{"compound": "Na6S5O", "space_group": "P3", "system": "-1% uniaxial strain along [1-100]", "method": "WC", "strain energy per atom [meV per atom]": 0.248, "tension-positive uniaxial stress [GPa]": -0.372}
{"compound": "Ta2CrC3", "space_group": "P-3m1, trigonal", "method": "r²SCAN", "net spin moment [Bohr magnetons per atom]": 0.35}
{"compound": "V2RuFe", "space_group": "P4/mmm, tetragonal", "method": "GGA-PBE", "average DOS within approximately ±0.2 eV of the Fermi level [states/eV per atom]": 1.189, "spin polarization near the Fermi level [%]": 43.49, "maximum local spin moment [Bohr magnetons]": 1.374}
{"compound": "TiWGe2Si2", "space_group": "C2", "method": "r²SCAN", "remark": "doubtful: it includes the strain energy of another functional's geometry", "ΔH_f [eV atom⁻¹]": -0.20}